Calculated properties

Within PET-OMAD-S (machine-learned potential), the CsZnI<sub>3</sub>(110) surface in C2/m (8.2 Å film) is found to have a surface energy σ of 0.06 J/m2.
YAu<sub>2</sub>Ga<sub>2</sub> in I4/mmm was studied in HSE (remark: doubtful: it includes the strain energy of another functional's geometry), where its enthalpy of formation equals -0.65 eV/atom.